Compound	Space group	Case	Theory	Remark	Result
amorphous In-Zn-O with In:Zn = 1:5	-	In atom (bonded to 5 O; to 6 O without the defect; 2.50 Å from the defect) at an O vacancy holding one H (charge +1; as H on metal; the missing O was bonded to 2 In and 1 Zn; nearest metals Zn at 2.0 Å, In at 2.1 Å, In at 2.5 Å, Zn at 2.8 Å and Zn at 3.2 Å)	HSE06 on r2SCAN geometries	such values missed their lab check, which had only other elements; a learned potential made the glass	¹¹⁵In NQCC (C_Q) 222 MHz
(101) surface of α-cristobalite SiO₂ with 4.9 Q³ silanols per nm²	-	reaction O-H* + SiMe(OMe)3 + MeNH2 → O-SiMe(OMe)2* + MeOH + MeNH2 (first ligand exchange), slab area 1.63 nm² per cell	HSE06-D3(BJ)//r2SCAN+rVV10	r2SCAN+rVV10 missed its lab check on barriers	activation energy E_a measured from the adsorbed state 0.75 eV; transition-state energy relative to the separated reactants -1.15 eV; reverse barrier from the adsorbed products 0.60 eV; overall barrier E_b (biggest climb from any state to a downstream state, up to and including desorption) 1.22 eV
baddeleyite (zirconium(IV) oxide)	-	C_O, on O bonded to 3 Zr at 2.09 Å on average, magnetization 1 μB per cell at charge +5 and 0 μB per cell at charge +4, not the lowest-energy form at charge +4	HISS	it has rearranged away from the named sites; one charge is never the lowest (negative U); such values missed their lab check	photon energy of vertical emission on electron capture at charge +5, if radiative 1.01 eV; vertical absorption energy for exciting an electron from the defect at charge +4 to the conduction band 4.78 eV
TaC (tantalum(IV) carbide)	Fm3̄m, #225	Sᵢ diffusion, kick-out configuration with S in place of C at the energy minimum, taken at the highest saddle for 3D migration, with 4 C and 3 Ta around S	r2SCAN	-	lower S vibrational frequency ħω normal to the jump path in a rigid host lattice 63 meV; ħω of S (stiffer of two modes perpendicular to the path, fixed host) 63 meV
Ge at the bcc Mo Σ19 (116)[11̄0] symmetric tilt boundary	-	on the Mo site under the strongest compression, 1 solute/0.61 nm²	r2SCAN	this method missed its lab check	energy of the segregated solute minus that of the solute on a substitutional site in bulk Mo -1.43 eV
HfZrO₄ (hafnium zirconate)	Pc, #7	Al_Zr–Ti_Hf center, polar orthorhombic phase, Hf and Zr in alternate (001) planes, charge -2, spin 1/2, about C1 symmetry, nucleus: Al with 6 O at 1.91 to 2.12 Å, part of the defect, 4.11 Å from the atom with the most spin	DD-PBE0 on HSE06 geometries	-	e²qQ/h of ²⁷Al -4.27 MHz; net unpaired spin inside the atomic Voronoi polyhedron 0.000 electrons
initially bare β-Si3N4(10-10), after adsorbing 6.0 H per nm²	-	1.32 nm² cell	r2SCAN+rVV10	a rebuilt layer, which a real surface needn't reach; from a provisional projection	initial mean ICOHP of intact N–Si backbonds, surface N later bonded to 1 added H -10.63 eV; mean ICOHP of the intact N–Si back bonds after modification, for surface N bonded to 1 added H -8.51 eV
Mg/Si co-doped zinc-blende Al₀.₆₇Sc₀.₃₃N (4.17% Mg and 4.17% Si, as fractions of cation sites)	-	stress-free, Al₂₈Sc₁₆Si₂Mg₂N₄₈ SQS supercell, one configuration	r2SCAN+rVV10	-	effective coordination of Al atoms 4.0; mean Al bond length 1.910 Å; effective coordination of Sc atoms 4.0; mean Sc bond length 2.070 Å; effective coordination of Mg atoms 4.0; mean Mg bond length 2.063 Å
gas-phase reaction Ti(NMe2)(OMe)3 → Ti(OMe)3 + NMe2	-	-	ωB97M-V//PBE0-D3(BJ)	not checked against measurements; unsure, as CCSD(T) disagrees	reaction Gibbs free energy at 700 K and 1 bar 137 kJ/mol
MgO	Fm-3m	Ga on Mg's site next to Na on Mg's site, charge -1, spin 1/2, about C2v symmetry, nucleus: O with 4 Mg at 2.02 to 2.12 Å, 1 Ga at 2.09 Å and 1 Na at 2.23 Å, 2.09 Å from the atom with the most spin, mean of 2 alike	HSE06	this charge is never the stable one	site-projected net spin of p character (PAW sphere) 0.050 electrons
clean Rh(111)	-	ordered monolayer of the carboxylic acid C8H8O2 (R-COOH → RCOO* + ½ H2, R = benzyl)	r2SCAN+rVV10 on rev-vdW-DF2 geometries	this kind of calculation missed its lab check	surface coverage that minimizes the energy per molecule (out of 3.22, 4.02 and 4.6) 4.02 molecules/nm²
hexagonal lanthanum sesquioxide	-	Sb_La, charge -1, spin 1/2, about Cs symmetry, nucleus: O with 1 Sb at 2.04 Å and 3 La at 2.44 to 2.46 Å, 2.04 Å from the atom with the most spin	HSE06	this charge is never the stable one	principal component of A(¹⁷O) with the smallest absolute value -0.96 MHz; ¹⁷O A-tensor eigenvalue of intermediate magnitude -1.68 MHz; largest-magnitude principal value of the ¹⁷O hyperfine tensor -22.1 MHz; core contribution to the ¹⁷O Fermi contact term 5.13 MHz